First-principles data

dielectric-dependent range-separated hybrid r²SCAN predicts that tellurium atom replacing sulfur in a free-standing 1T-PtS2 monolayer (remark: a charge is only barely stable) has a preferred charge state when the Fermi level lies at the middle of the band gap of 0.00 e, a most positive stable charge state of 1 e and a most negative stable charge state of -1 e.
dielectric-dependent range-separated hybrid r²SCAN predicts that C on Te's site in free-standing monolayer GaTe (remark: a charge is only barely stable) has a preferred charge state when the Fermi level lies at the middle of the band gap of -1 e, a most positive stable charge state of 1 e and a most negative stable charge state of -1 e.
rev-vdW-DF2 gives Re_W–H_ad defect pair in a free-standing trigonal-prismatic (2H) WSe2 monolayer a preferred charge state when the Fermi level lies at the middle of the band gap of 0.00 e.
r²SCAN+rVV10 predicts that a vacancy at a Ge site in free-standing monolayer puckered GeS has a preferred charge state when the Fermi level lies at the middle of the band gap of 0.00 e.
dielectric-dependent range-separated hybrid r²SCAN gives niobium atom replacing molybdenum next to a missing selenium atom in a free-standing 2H-MoSe2 monolayer a preferred charge state when the Fermi level lies at the middle of the band gap of -1 e, a most positive stable charge state of 0.00 e and a most negative stable charge state of -1 e.
dielectric-dependent range-separated hybrid r²SCAN gives Cu_Te in free-standing monolayer 2H-MoTe2 a preferred charge state when the Fermi level lies at the middle of the band gap of 0.00 e, a most positive stable charge state of 1 e and a most negative stable charge state of -1 e.
dielectric-dependent range-separated hybrid r²SCAN predicts that O adatom on freestanding monolayer 1T-ZrSe2 (remark: a lower state was found; a charge is only barely stable) has a preferred charge state when the Fermi level lies at the middle of the band gap of -2 e.
rev-vdW-DF2 predicts that C on B's site beside P on N's site in free-standing monolayer h-BN has a preferred charge state when the Fermi level lies at the middle of the band gap of 0.00 e.
r²SCAN+rVV10 gives monolayer 1T-SnS2 (free-standing) containing NH_S a preferred charge state when the Fermi level lies at the middle of the band gap of 0.00 e.
rev-vdW-DF2 gives substitutional Y on the Pd site in a freestanding pentagonal PdSe2 monolayer a preferred charge state when the Fermi level lies at the middle of the band gap of 0.00 e.
dielectric-dependent range-separated hybrid r²SCAN predicts that Cr on Mo's site beside an adatom of H in free-standing monolayer 2H-MoS2 has a preferred charge state when the Fermi level lies at the middle of the band gap of 0.00 e, a most positive stable charge state of 1 e and a most negative stable charge state of -1 e.
dielectric-dependent range-separated hybrid r²SCAN gives Co_S in free-standing monolayer 2H-WS2 a preferred charge state when the Fermi level lies at the middle of the band gap of 0.00 e, a most positive stable charge state of 1 e and a most negative stable charge state of -1 e.
r²SCAN+rVV10 predicts that K adatom on freestanding monolayer 1T-ZrS2 has a preferred charge state when the Fermi level lies at the middle of the band gap of 1 e.
rev-vdW-DF2 predicts that substrate-free 1L 1T-PtSe2 containing an intralayer C interstitial has a preferred charge state when the Fermi level lies at the middle of the band gap of 0.00 e.
HSE06 hybrid DFT predicts that Cu substitutional at the Ga site of freestanding single-layer GaS (remark: a charge is only barely stable) has a preferred charge state when the Fermi level lies at the middle of the band gap of 0.00 e, a most positive stable charge state of 1 e and a most negative stable charge state of -2 e.
rev-vdW-DF2 predicts that Cl on Bi's site in free-standing monolayer BiOCl has a preferred charge state when the Fermi level lies at the middle of the band gap of -1 e.